Computed values

| compound | space group | case | functional | remark | result | experimental value |
|---|---|---|---|---|---|---|
| Li2PtSb | F-43m | neutral Li-on-Pt antisite, 32-atom cell, from the pure elements | SevenNet-0 (machine-learned potential) | - | energy of formation 0.5 eV | - |
| SnPt3S4Se4 | P2/m | - | r²SCAN | doubtful: it includes the strain energy of another functional's geometry | E_form -0.4 eV/atom | - |
| monoclinic Au₂P₃ | No. 12 | Se_{P} (3-fold site), 1 in every 18 substituted | r²SCAN | - | substitution energy E_sub 1.3 eV | - |
| SnGe3Si2N8 | Pm | neutral Ge vacancy (site 3 of 3), 28-atom cell, from the pure elements | r²SCAN | - | energy of formation 9.0 eV | - |
| NaInS2 | R-3m | Se substituting for S, 1 in 14 | PBE | - | calculated widest DOS gap near the Fermi level EF 1.776 eV; calculated energy of the lowest unoccupied state relative to the highest occupied state 1.776 eV | undoped NaInS2 (R-3m): band gap 2.3 eV |
| hexagonal WSi2 | P6222 | - | PBE | - | unit cell dimension a 4.618 angstrom; unit cell dimension c 6.651 angstrom | a = 4.61, c = 6.415 Å (hexagonal C40, metastable phase) |
| CdCl₂ | - | Sb_{Cd} in a sheet, 25% Sb-doped | HSE06@PBE | - | ionisation energy 5.8 eV | - |
| orthorhombic TaTi | No. 65 | (100) face, 9.7 Å thick film | PBEsol | - | surface energy γ 2.2 J m⁻² | - |
| WAl4 | I4/m | Ta substituting for W, 1 in 5 | RPBE | - | density of states within about 0.4 eV of the Fermi energy 0.462 states/eV per atom | - |
| GaAlO3 | R-3 | (0001) surface, 8.8 Å film | PBEsol | - | ionisation energy 6.7 eV | - |
| orthorhombic B₂FeNi | No. 38 | (010) face, 7.1 Å thick film | PBEsol | - | mean nearest-neighbour distance 1.925 angstrom; film thickness measured between the outermost atomic centers 5.679 angstrom; minimum atomic pair distance r_min 1.751 angstrom | - |
| rhombohedral CHfNTi | No. 160 | (112̄0) face, 7.8 Å thick film | PBEsol | - | calculated energy band gap 0.0 eV | - |
| CoAuSi2 | Pmn21 | (100) surface, 3.5 Å film | PBE | - | WF 4.7 eV | - |
| orthorhombic GeS | Pnma | sheet, 2 layers | rev-vdW-DF2 | - | cleavage energy 0.5 J m⁻² | - |
| monoclinic ordered In₀.₅Ga₀.₅ScO₃ | No. 8 | - | revPBE | - | hole conductivity effective mass (directional harmonic mean) 4.445 m₀ | - |
| CaSb2 | P21/m | neutral Ca vacancy, 24-atom cell, Sb-rich | PBEsol | doubtful | energy of formation 0.7 eV | - |